{"formula": "zincblende cadmium(II) telluride", "sg": "F4̄3m", "case": "V_Cd, charge -2, atom: Cd with 4 Te at 2.78 to 2.88 Å, 4.5 Å from the defect", "xc": "HSE06 ΔSCF on r2SCAN geometries", "remark": "such values missed their lab check, which had only other elements", "Cd 3d XPS chemical shift relative to the defect-free host [eV]": -0.62}